Calculated properties

compound & system & functional & remark & result \\
\hline
Si (silicon) & pair made of a substitutional Al atom and a Ni interstitial defect (Al$_\text{Si}$–Ni$_\text{i}$), charge 0, spin 1/2, about Cs symmetry, nucleus: Ni with 5 Si at 2.31 to 2.38 Å and 1 Al at 2.36 Å, part of the defect and with the most spin & DD-PBE0 on HSE06 geometries & transition-metal guests' couplings missed their lab check; the orbital term is left out, and may be large & ⁶¹Ni anisotropic hyperfine interaction constant b (A$_∥$ = a + 2b) 25.9 MHz \\
HF + SiH$_2$F(GeH$_3$) → SiH$_2$F$_2$ + GeH$_4$ (in water) & undissociated molecules at 1 mol/L in pure water, no explicit solvent & ωB97M-V/C-PCM//B3LYP-D4 & checked against only a few measurements & ΔG$_{rxn}$ at 25 °C -133.3 kJ mol⁻¹ \\
unsupported 4-cation-layer HfO$_2$ (110) slab cleaved from the tetragonal P42/nmc phase & indexed on a 3.6 × 3.6 × 5.2 Å cell, bare, held to its symmetry & r2SCAN+rVV10 & not checked against measurements; keeps its phase only while its symmetry is held & specific surface energy (mean of both faces) 2.52 J/m²; E − E(bulk monoclinic P21/c) 1149.8 meV per cation; ΔE above the lowest-energy configuration found for the same film 338 meV per cation; magnitude of the vacuum-level offset between the two faces 0.00 eV \\
Y-doped polar orthorhombic ZrO$_2$ (Pca2₁) with Y on 6.25% of cation sites and charge-compensating vacancies on 1.56% of O sites & (111) film at -2% biaxial strain, one quasi-random Zr30Y2O63 cell, uniform polarization reversal with the polar and spacer layers swapping roles & r2SCAN+rVV10 & - & transition-state cell volume normalised by the number of cation sites 33.68 Å³; calculated VBM–CBM gap (at the transition state) 3.97 eV \\
amorphous Al2O3 with 7.2 F per nm² & reaction Al* + F* + CH4(g) → Al(CH3)* + HF(g) at a top Al atom (originally bonded to 2 O and 2 F), 1.11 nm² cell & ωB97M-V//r2SCAN+rVV10 & not checked against measurements; one patch of a glass that a learned potential made; the surface is metastable, as it has a lower form & ligand uptake energy (negative = exothermic) 1.82 eV \\
CH3OH adsorbed on Mo(111) & - & r2SCAN+rVV10//rev-vdW-DF2 & the same calculation in rev-vdW-DF2 missed its lab check & ΔE$_{ads}$ (negative for stable adsorption) -1.03 eV; formation energy referenced to gas-phase CH$_4$, H$_2$O and H$_2$ 0.25 eV \\
β-Si$_3$N$_4$(0001) with surface densities of 6.0 nm⁻² for NH$_2$ and 6.0 nm⁻² for NH & band of the N-H stretch of hydrogen-bonded NH bonded to two Si (the higher in wavenumber of 2 such; one mode per cell) at the reacting site after the step N-H* + SiMe3Cl → N-SiMe2Cl* + CH4, 1.5 nm² cell & PBEsol & not checked against measurements; the product may have lower forms; rough, from few k-points & infrared band strength per cell, summed over the two in-plane axes 400 km/mol \\
wurtzite Al$_{0.67}$Sc$_{0.33}$N with germanium substituted on 18.8% of cation sites and a compensating cation-vacancy concentration of 6.25% of cation sites & stress-free, one quasi-random Al20Sc16Ge9N48 cell, lowest unconstrained path found for polarization reversal in 48 formula units & r2SCAN+rVV10 & not checked against measurements & activation barrier for ferroelectric switching 51.8 meV per formula unit \\